Computed values

| Compound | Symmetry | Case | Theory | Remark | Result |
|---|---|---|---|---|---|
| VRh3 | P63/mmc, no. 194 | - | GGA-PBEsol | - | basal-plane ρ_e-ph at room temperature 12.17 micro-ohm cm; ρ_ph(300 K) along c 10.26 micro-ohm cm; electron-phonon coupling parameter 0.277; electron mean free path at room temperature 9.762 nm |
| Ga2NAs | R3m | at 12 GPa | GGA-PBEsol | - | basal-plane ρ_e-ph at room temperature 44.18 micro-ohm cm; ρ_ph(300 K) along c 80.86 micro-ohm cm; electron-phonon coupling parameter 0.381; electron mean free path at room temperature 7.729 nm |
| La2PdCuGe2 | P-6m2, no. 187 | same cell size and shape as La2NiCuGe2 | r²SCAN | - | basal-plane ρ_e-ph at room temperature 26.51 micro-ohm cm; ρ_ph(300 K) along c 623.8 micro-ohm cm; electron-phonon coupling parameter 0.328; electron mean free path at room temperature 7.685 nm |
| YAlSi2 | P-3m1 | - | r²SCAN | - | basal-plane ρ_e-ph at room temperature 18.80 micro-ohm cm; ρ_ph(300 K) along c 94.52 micro-ohm cm; electron-phonon coupling parameter 0.385; electron mean free path at room temperature 9.273 nm |
| Pd5CdAs | P4/mmm, no. 123 | same cell size and shape as Pd5InAs | r²SCAN | - | basal-plane ρ_e-ph at room temperature 9.187 micro-ohm cm; ρ_ph(300 K) along c 7.898 micro-ohm cm; electron-phonon coupling parameter 0.172; electron mean free path at room temperature 18.43 nm |
| WNi3Zn2 | P4/mmm | - | r²SCAN | - | basal-plane ρ_e-ph at room temperature 12.01 micro-ohm cm; ρ_ph(300 K) along c 12.19 micro-ohm cm; electron-phonon coupling parameter 0.266; electron mean free path at room temperature 9.854 nm |
| Ni3InSnSe2 | R-3m, no. 166 | - | r²SCAN | - | basal-plane ρ_e-ph at room temperature 25.70 micro-ohm cm; ρ_ph(300 K) along c 66.55 micro-ohm cm; electron-phonon coupling parameter 0.371; electron mean free path at room temperature 5.542 nm |
| Hf2GaC | R-3m | on the lattice of Ti2GaC | GGA-PBEsol | - | basal-plane ρ_e-ph at room temperature 10.83 micro-ohm cm; ρ_ph(300 K) along c 22.63 micro-ohm cm; electron-phonon coupling parameter 0.293; electron mean free path at room temperature 11.02 nm |
| CaPt2B2C | I4/mmm, no. 139 | - | r²SCAN | - | basal-plane ρ_e-ph at room temperature 16.14 micro-ohm cm; ρ_ph(300 K) along c 17.33 micro-ohm cm; electron-phonon coupling parameter 0.225; electron mean free path at room temperature 19.25 nm |
| LaTiAu2Ga | I-4m2, no. 119 | - | r²SCAN | - | basal-plane ρ_e-ph at room temperature 87.37 micro-ohm cm; ρ_ph(300 K) along c 205.2 micro-ohm cm; electron-phonon coupling parameter 0.609; electron mean free path at room temperature 2.130 nm |
| Al4N3P | P3m1, no. 156 | - | GGA-PBEsol | doubtful | basal-plane ρ_e-ph at room temperature 43.42 micro-ohm cm; ρ_ph(300 K) along c 67.99 micro-ohm cm; electron-phonon coupling parameter 0.161; electron mean free path at room temperature 23.43 nm |
| ZrVAl2 | P4/mmm | on the lattice of TiVAl2 | GGA-PBEsol | doubtful | basal-plane ρ_e-ph at room temperature 18.93 micro-ohm cm |
| TiNbMoGa | P4mm, no. 99 | - | r²SCAN | - | basal-plane ρ_e-ph at room temperature 32.78 micro-ohm cm; ρ_ph(300 K) along c 34.21 micro-ohm cm; electron-phonon coupling parameter 0.291; electron mean free path at room temperature 7.864 nm |
| TaNb2C2 | R-3m, no. 166 | - | r²SCAN | - | basal-plane ρ_e-ph at room temperature 19.86 micro-ohm cm; ρ_ph(300 K) along c 11.93 micro-ohm cm; electron-phonon coupling parameter 0.409; electron mean free path at room temperature 8.213 nm |
| ScVB4 | P6/mmm, no. 191 | - | r²SCAN | - | basal-plane ρ_e-ph at room temperature 8.922 micro-ohm cm; ρ_ph(300 K) along c 19.16 micro-ohm cm; electron-phonon coupling parameter 0.214; electron mean free path at room temperature 17.91 nm |
| In2GaTe2Se | P-3m1, no. 164 | - | r²SCAN | - | basal-plane ρ_e-ph at room temperature 37.08 micro-ohm cm; ρ_ph(300 K) along c 42.58 micro-ohm cm; electron-phonon coupling parameter 1.016; electron mean free path at room temperature 3.628 nm |